Simulation summary

decomposition of surface-bound AlHCl2 to surface-bound AlCl2 and hydrogen adatom on Co(0001) / r²SCAN+rVV10//rev-vdW-DF2 (remark: the same calculation in rev-vdW-DF2 missed its lab check; a bond is so stretched that an adsorbate may be little more than its pieces; no saddle, as the path falls straight to the products; the top lies below the separated reactants or products) / barrier along the proposed path, relative to the adsorbed reactant -0.05 eV
MoF6* → MoF5* + F* on Mo(321) precovered with 5.4 CH3/nm², slab cell with a surface area of 1.11 nm² / optB88-vdW//rev-vdW-DF2 (remark: the same calculation in rev-vdW-DF2 missed its lab check on clean surfaces' barriers; it may split as it lands; further bonds break past the saddle) / activation barrier relative to the adsorbed reactant 0.00 eV